According to transition-state theory on rev-vdW-DF2//r2SCAN+rVV10, the reaction [C4H9O3P]H* + MoOCl4 → [C4H9O3P]MoOCl3* + HCl at a full inhibitor layer of butylphosphonic acid (bound by BuPO3H2 → PC4H10O3* + ½ H2; 5.6 per nm²), less one molecule per cell, on bare (100) face of TiN (1.78 nm² periodic slab, gas held at 10 Pa) (remark: not checked against measurements; each molecule is taken to wait as the bound ion; the adsorbed precursor is ionized, so this holds only at about one per cell; with estimated vibrations) has a log10 of the net rate per site in s⁻¹ at 250 °C, ignoring competing reactions of -6.2, a log10 of the net rate per site in s⁻¹ at 400 °C, ignoring competing reactions of -5.0 and a log10 of the net rate per site in s⁻¹ at 550 °C, ignoring competing reactions of -4.4. At the transition-state theory on optB88-vdW//r2SCAN+rVV10 level, the reaction O-H* + Ru(EtCp)2 → O-Ru(EtCp)* + EtCpH (Ru(EtCp)2 = bis(ethylcyclopentadienyl)ruthenium) at a full inhibitor layer of ethanol (bound by EtOH + OH* → C2H5O* + H2O; 5.4 per nm²) on amorphous Al2O3 with 7.2×10¹⁴ OH/cm² (1.11 nm² periodic slab, gas held at 10 Pa) (remark: not checked against measurements; a higher saddle may lie on the way; from a constrained structure, not a true saddle; one patch of a glass that a learned potential made; the slab has a lower form; with estimated vibrations) shows a log10 of the net rate per site in s⁻¹ at 150 °C, ignoring competing reactions of -43.4, a log10 of the net rate per site in s⁻¹ at 250 °C, ignoring competing reactions of -35.6 and a log10 of the net rate per site in s⁻¹ at 350 °C, ignoring competing reactions of -30.3. At the transition-state theory on rev-vdW-DF2//r2SCAN+rVV10 level, the reaction Ru(tmm)(CO)3 → Ru(tmm)(CO)2* + CO* (Ru(tmm)(CO)3 = tricarbonyl(trimethylenemethane)ruthenium) at a full inhibitor layer of bis(dimethylamino)dimethylsilane (bound by SiMe2(NMe2)2 → SiC6H17N2* + ½ H2; 2.0 per nm²) on pristine Mo(110) (1.54 nm² periodic slab, gas held at 10 Pa) (remark: not checked against measurements; from a constrained structure, not a true saddle; the inhibitors move aside, over an unknown barrier; the rate leaves out the wait in a deeper state, so may be far too fast; the top may be a constrained point on the way into the layer; with estimated vibrations) shows a log10 of the net rate per site in s⁻¹ at 150 °C, ignoring competing reactions of 0.4, a log10 of the net rate per site in s⁻¹ at 250 °C, ignoring competing reactions of -0.2 and a log10 of the net rate per site in s⁻¹ at 350 °C, ignoring competing reactions of -0.6. At the transition-state theory on HSE06-D3(BJ)//r2SCAN+rVV10 level, the reaction Ru(tmm)(CO)3 → Ru(tmm)(CO)2* + CO (Ru(tmm)(CO)3 = tricarbonyl(trimethylenemethane)ruthenium) at a full inhibitor layer of acetic acid (bound by AcOH + OH* → C2H3O2* + H2O; 3.4 per nm²) on amorphous SiO2 with 4.1×10¹⁴ OH/cm² (1.45 nm² periodic slab, gas held at 10 Pa) (remark: not checked against measurements; from a constrained structure, not a true saddle; one patch of a glass that a learned potential made; the constraint may raise the top; the slab has a lower form; with estimated vibrations) shows a log10 of the net rate per site in s⁻¹ at 150 °C, ignoring competing reactions of -19.5, a log10 of the net rate per site in s⁻¹ at 250 °C, ignoring competing reactions of -16.1 and a log10 of the net rate per site in s⁻¹ at 350 °C, ignoring competing reactions of -13.8. According to transition-state theory on HSE06-D3(BJ)//r2SCAN+rVV10, the reaction N-H* + MoO2Cl2 → N-MoO2Cl* + HCl at a full inhibitor layer of acetic acid (bound by AcOH + NH2* → C2H3O2* + NH3; 4.3 per nm²) on a-Si3N4 with 4.3 NH2/nm² and 4.3 NH/nm² (1.16 nm² periodic slab, gas held at 10 Pa) (remark: not checked against measurements; its edge-sharing tetrahedra may be unusually reactive; one patch of a glass that a learned potential made; the slab has a lower form; with estimated vibrations) has a log10 of the net rate per site in s⁻¹ at 250 °C, ignoring competing reactions of -3.5, a log10 of the net rate per site in s⁻¹ at 400 °C, ignoring competing reactions of -2.8 and a log10 of the net rate per site in s⁻¹ at 550 °C, ignoring competing reactions of -2.3. At the transition-state theory on rev-vdW-DF2//r2SCAN+rVV10 level, the reaction O-[C6H11]* + MoO2Cl2 → O-MoOCl2(O[C6H11])* at a full inhibitor layer of 3-hexyne (bound by hexyne + H* → C6H11*; 2.7 per nm²) on amorphous TiO2 with 4.1×10¹⁴ OH/cm² (1.46 nm² periodic slab, gas held at 10 Pa) (remark: not checked against measurements; an unconfirmed saddle; one patch of a glass that a learned potential made; the product can fall back, so it assumes a further step that takes 1 s; with estimated vibrations) shows a log10 of the net rate per site in s⁻¹ at 250 °C, ignoring competing reactions of -9.5, a log10 of the net rate per site in s⁻¹ at 400 °C, ignoring competing reactions of -10.4 and a log10 of the net rate per site in s⁻¹ at 550 °C, ignoring competing reactions of -10.9. At the transition-state theory on r2SCAN+rVV10 level, the reaction AlMe2(OiPr) → AlMe(OiPr)* + Me* (AlMe2(OiPr) = isopropoxodimethylaluminium) at a full inhibitor layer of aniline (bound by aniline → C6H6N* + ½ H2; 1.9 per nm²) on pristine Ru(0001) (1.57 nm² periodic slab, gas held at 10 Pa) (remark: not checked against measurements; the product can fall back, so it assumes a further step that takes 1 s; with estimated vibrations) shows a log10 of the net rate per site in s⁻¹ at 150 °C, ignoring competing reactions of -5.3, a log10 of the net rate per site in s⁻¹ at 250 °C, ignoring competing reactions of -4.3 and a log10 of the net rate per site in s⁻¹ at 350 °C, ignoring competing reactions of -3.6. At the transition-state theory on rev-vdW-DF2//r2SCAN+rVV10 level, the reaction Ru(tmm)(CO)3 → Ru(tmm)(CO)2* + CO (Ru(tmm)(CO)3 = tricarbonyl(trimethylenemethane)ruthenium) at a full inhibitor layer of butylphosphonic acid (bound by BuPO3H2 + H* → PC4H10O3* + H2; 5.1 per nm²) on Si(100)-(2×1), with one H on each dimer atom (1.18 nm² cell, gas at 10 Pa) (remark: not checked against measurements; a surface atom is drawn up, over an unknown barrier; from a constrained structure, not a true saddle; its electronic state is in doubt; other bonds change too; the final products' energy is unknown; with estimated vibrations) shows a log10 of the net rate per site in s⁻¹ at 150 °C, ignoring competing reactions of -57.8, a log10 of the net rate per site in s⁻¹ at 250 °C, ignoring competing reactions of -46.6 and a log10 of the net rate per site in s⁻¹ at 350 °C, ignoring competing reactions of -39.0. According to transition-state theory on rev-vdW-DF2//r2SCAN+rVV10, the reaction Hf(NMe2)4 → C8H23HfN4* + H* (by C-H scission; Hf(NMe2)4 = tetrakis(dimethylamido)hafnium) at a full inhibitor layer of hexamethyldisilazane (bound by SiMe3(NHSiMe3) → Si2C6H18N* + ½ H2; 2.0 per nm²), less one molecule per cell, on pristine W(110) (1.48 nm² periodic slab, gas held at 10 Pa) (remark: not checked against measurements; assumes that the H is carried off; other bonds change too; with estimated vibrations) has a log10 of the net rate per site in s⁻¹ at 150 °C, ignoring competing reactions of 3.7, a log10 of the net rate per site in s⁻¹ at 250 °C, ignoring competing reactions of 1.9 and a log10 of the net rate per site in s⁻¹ at 350 °C, ignoring competing reactions of 0.5. According to transition-state theory on HSE06-D3(BJ)//r2SCAN+rVV10, the reaction O-H* + Hf(NMe2)4 → O-Hf(NMe2)3* + HNMe2 (Hf(NMe2)4 = tetrakis(dimethylamido)hafnium) at a full inhibitor layer of trimethoxy(phenyl)silane (bound by SiPh(OMe)3 + H* → SiC8H11O2* + CH4O; 2.5 per nm²), less one molecule per cell, on amorphous HfO2 with 6.7 OH per nm² (1.19 nm² cell, gas at 10 Pa) (remark: not checked against measurements; a higher saddle may lie on the way; a surface atom is drawn up, over an unknown barrier; an unconfirmed saddle; one patch of a glass that a learned potential made; the reference layer relaxed to a lower form; with estimated vibrations) has a log10 of the net rate per site in s⁻¹ at 150 °C, ignoring competing reactions of -6.4, a log10 of the net rate per site in s⁻¹ at 250 °C, ignoring competing reactions of -6.1 and a log10 of the net rate per site in s⁻¹ at 350 °C, ignoring competing reactions of -5.9. At the transition-state theory on r2SCAN+rVV10 level, the reaction Ge-H* + BCl3 → Ge-Cl* + BHCl2 on hydrogen-passivated Si0.5Ge0.5(100)-(2×1) surface with a single H on every dimer atom (1.22 nm² periodic slab, gas held at 10 Pa) (remark: this method missed its lab check on sticking probabilities; one random arrangement of the alloy) shows a log10 of the net rate per site in s⁻¹ at 150 °C, ignoring competing reactions of -3.3, a log10 of the net rate per site in s⁻¹ at 250 °C, ignoring competing reactions of -2.6, a log10 of the net rate per site in s⁻¹ at 350 °C, ignoring competing reactions of -2.1 and a log10 of the net rate per site in s⁻¹ at 450 °C, ignoring competing reactions of -1.7. According to transition-state theory on r2SCAN+rVV10, the reaction [C3H6Cl2Si]H* + RuO4 → [C3H6Cl2Si]ORuO2(OH)* at a full inhibitor layer of trichloro(propyl)silane (bound by Si(nPr)Cl3 → SiC3H7Cl2* + Cl*; 2.0 per nm²) on pristine Cu(111) (1.48 nm² periodic slab, gas held at 10 Pa) (remark: not checked against measurements; an unconfirmed saddle; the product can fall back, so it assumes a further step that takes 1 s; with estimated vibrations) has a log10 of the net rate per site in s⁻¹ at 150 °C, ignoring competing reactions of -5.9, a log10 of the net rate per site in s⁻¹ at 250 °C, ignoring competing reactions of -5.0 and a log10 of the net rate per site in s⁻¹ at 350 °C, ignoring competing reactions of -5.9.